Simulation summary

According to HSE06, Sr<sub>3</sub>Ag<sub>2</sub>Zn<sub>2</sub>P<sub>4</sub> [#164] has a lowest q = 0 optical phonon frequency ν<sub>opt</sub> (minus sign if imaginary) of 51.79 cm⁻¹.